Crystal  System  Functional  Remark  Result
α-cristobalite SiO2(101) with a single-silanol density of 4.9 nm⁻²  band of the rock of CH3 bonded to C (mixed with the C-C stretch of CH2 bonded to C and Si; wag of CH2 bonded to C and Si; one mode per cell) at the reacting site after the step O-H* + Si(nPr)Cl3 → O-Si(nPr)Cl2* + HCl, 1.6 nm² surface cell  PBEsol  not checked against measurements; the product may have lower forms; rough, from few k-points  IR band intensity per simulation cell (sum over both field directions parallel to the surface) 34 km/mol
Si(110) covered with hydrogen except at the reacting site  band of the umbrella of SiH3 bonded to Ge (mixed with the umbrella of SiH3 bonded to Si; one mode per cell) at the reacting site after the step Si2H6(g) → SiH3* + SiH3* (at two bonded surface atoms (bare Si and bare Ge)), 1.3 nm² surface cell  rev-vdW-DF2  not checked against measurements; the product may have lower forms  IR intensity per cell from the dynamic dipole normal to the surface 5.5 km/mol